## TiTaGeC (space group P-6m2)
DFT-r2SCAN results
interband imaginary permittivity ε″ at 0.5 eV: 47
interband imaginary permittivity ε″ at 0.75 eV: 32
interband imaginary permittivity ε″ at 1 eV: 32
interband imaginary permittivity ε″ at 1.25 eV: 30
interband imaginary permittivity ε″ at 1.5 eV: 22
interband imaginary permittivity ε″ at 2 eV: 15

## tetragonal YMg<sub>2</sub>Pt<sub>2</sub> (space group I4/mmm)
DFT-r2SCAN results
interband imaginary permittivity ε″ at 3 eV: 9.3
interband imaginary permittivity ε″ at 5 eV: 5.6

## orthorhombic Fe<sub>2</sub>IrSi (space group Immm)
DFT-r2SCAN results
interband imaginary permittivity ε″ at 3 eV: 15
interband imaginary permittivity ε″ at 5 eV: 8.7

## tetragonal Sc<sub>2</sub>ZnSi<sub>2</sub> (space group P4/mbm)
DFT-r2SCAN results
interband imaginary permittivity ε″ at 0.5 eV: 53
interband imaginary permittivity ε″ at 0.75 eV: 39
interband imaginary permittivity ε″ at 1 eV: 32
interband imaginary permittivity ε″ at 1.25 eV: 26
interband imaginary permittivity ε″ at 1.5 eV: 20
interband imaginary permittivity ε″ at 2 eV: 17

## tetragonal CaPd<sub>2</sub>Sb<sub>2</sub> (space group P4/nmm)
DFT-r2SCAN results
interband imaginary permittivity ε″ at 0.5 eV: 89
interband imaginary permittivity ε″ at 0.75 eV: 46
interband imaginary permittivity ε″ at 1 eV: 29
interband imaginary permittivity ε″ at 1.25 eV: 24
interband imaginary permittivity ε″ at 1.5 eV: 14
interband imaginary permittivity ε″ at 2 eV: 7.1

## CaPd2Al5 (space group Immm)
DFT-r2SCAN results
interband imaginary permittivity ε″ at 3 eV: 13
interband imaginary permittivity ε″ at 5 eV: 5.0

## hexagonal Ca<sub>2</sub>AuZn<sub>2</sub>P<sub>3</sub> (space group P6<sub>3</sub>/mmc)
DFT-r2SCAN results
interband imaginary permittivity ε″ at 3 eV: 16
interband imaginary permittivity ε″ at 5 eV: 9.5

## monoclinic Ba<sub>2</sub>MgSn<sub>3</sub> (space group Cm)
DFT-r2SCAN results
interband imaginary permittivity ε″ at 0.5 eV: 12
interband imaginary permittivity ε″ at 0.75 eV: 9.4
interband imaginary permittivity ε″ at 1 eV: 16
interband imaginary permittivity ε″ at 1.25 eV: 24
interband imaginary permittivity ε″ at 1.5 eV: 18
interband imaginary permittivity ε″ at 2 eV: 16

## tetragonal NdNi2B2C (space group I4/mmm)
DFT-r2SCAN results
interband imaginary permittivity ε″ at 3 eV: 12
interband imaginary permittivity ε″ at 5 eV: 6.3

## cubic BaMg<sub>3</sub>Au (space group Pm-3m)
DFT-r2SCAN results
interband imaginary permittivity ε″ at 3 eV: 11
interband imaginary permittivity ε″ at 5 eV: 2.3

## Cr (space group Pm-3n)
DFT-r2SCAN results
interband imaginary permittivity ε″ at 0.5 eV: 121
interband imaginary permittivity ε″ at 0.75 eV: 113
interband imaginary permittivity ε″ at 1 eV: 81
interband imaginary permittivity ε″ at 1.25 eV: 64
interband imaginary permittivity ε″ at 1.5 eV: 51
interband imaginary permittivity ε″ at 2 eV: 41

## tetragonal MgAgIn<sub>14</sub> (space group P4/mmm)
DFT-r2SCAN results
interband imaginary permittivity ε″ at 0.5 eV: 228
interband imaginary permittivity ε″ at 0.75 eV: 112
interband imaginary permittivity ε″ at 1 eV: 70
interband imaginary permittivity ε″ at 1.25 eV: 57
interband imaginary permittivity ε″ at 1.5 eV: 34
interband imaginary permittivity ε″ at 2 eV: 14

## NbCoIrGa (space group I-4m2)
DFT-r2SCAN results
interband imaginary permittivity ε″ at 3 eV: 24
interband imaginary permittivity ε″ at 5 eV: 10

## tetragonal La<sub>3</sub>AsP<sub>2</sub> (space group I4/mmm)
r2SCAN+rVV10 results
interband imaginary permittivity ε″ at 3 eV: 7.6
interband imaginary permittivity ε″ at 5 eV: 7.0

## hexagonal Zr<sub>4</sub>Ti<sub>3</sub> (space group P6<sub>3</sub>/m)
DFT-r2SCAN results
interband imaginary permittivity ε″ at 0.5 eV: 67
interband imaginary permittivity ε″ at 0.75 eV: 65
interband imaginary permittivity ε″ at 1 eV: 51
interband imaginary permittivity ε″ at 1.25 eV: 40
interband imaginary permittivity ε″ at 1.5 eV: 34
interband imaginary permittivity ε″ at 2 eV: 30

## trigonal TiNbAlC (space group P-3m1)
DFT-r2SCAN results
interband imaginary permittivity ε″ at 0.5 eV: 42
interband imaginary permittivity ε″ at 0.75 eV: 37
interband imaginary permittivity ε″ at 1 eV: 34
interband imaginary permittivity ε″ at 1.25 eV: 30
interband imaginary permittivity ε″ at 1.5 eV: 23
interband imaginary permittivity ε″ at 2 eV: 16

## trigonal HfTi<sub>3</sub>C<sub>2</sub> (space group P-3m1)
DFT-r2SCAN results
interband imaginary permittivity ε″ at 3 eV: 13
interband imaginary permittivity ε″ at 5 eV: 11

## cubic CaCu<sub>3</sub>Ni<sub>4</sub>O<sub>12</sub> (space group Im-3)
r2SCAN+U results
interband imaginary permittivity ε″ at 0.5 eV: 20
interband imaginary permittivity ε″ at 0.75 eV: 21
interband imaginary permittivity ε″ at 1 eV: 19
interband imaginary permittivity ε″ at 1.25 eV: 11
interband imaginary permittivity ε″ at 1.5 eV: 9.5
interband imaginary permittivity ε″ at 2 eV: 7.7

## La2Ir4AuGe3 (space group P-4m2)
DFT-r2SCAN results
interband imaginary permittivity ε″ at 3 eV: 13
interband imaginary permittivity ε″ at 5 eV: 8.3

## orthorhombic Sr<sub>2</sub>AgGa<sub>3</sub> (space group Fmmm)
DFT-r2SCAN results
interband imaginary permittivity ε″ at 3 eV: 6.7
interband imaginary permittivity ε″ at 5 eV: 5.2

## tetragonal Y<sub>2</sub>Pd<sub>3</sub>AlGe<sub>4</sub> (space group P-4m2)
DFT-r2SCAN results
interband imaginary permittivity ε″ at 3 eV: 14
interband imaginary permittivity ε″ at 5 eV: 8.3

## rhombohedral Pd<sub>2</sub>Zn<sub>3</sub> (space group R-3m)
DFT-r2SCAN results
interband imaginary permittivity ε″ at 0.5 eV: 31
interband imaginary permittivity ε″ at 0.75 eV: 42
interband imaginary permittivity ε″ at 1 eV: 32
interband imaginary permittivity ε″ at 1.25 eV: 25
interband imaginary permittivity ε″ at 1.5 eV: 19
interband imaginary permittivity ε″ at 2 eV: 13

## tetragonal Ca<sub>2</sub>Pt<sub>4</sub>Ge<sub>3</sub>Si (space group P-4m2)
DFT-r2SCAN results
interband imaginary permittivity ε″ at 0.5 eV: 54
interband imaginary permittivity ε″ at 0.75 eV: 58
interband imaginary permittivity ε″ at 1 eV: 36
interband imaginary permittivity ε″ at 1.25 eV: 28
interband imaginary permittivity ε″ at 1.5 eV: 24
interband imaginary permittivity ε″ at 2 eV: 12

## tetragonal Sc<sub>4</sub>In (space group I4/mmm)
DFT-r2SCAN results
interband imaginary permittivity ε″ at 3 eV: 9.9
interband imaginary permittivity ε″ at 5 eV: 5.1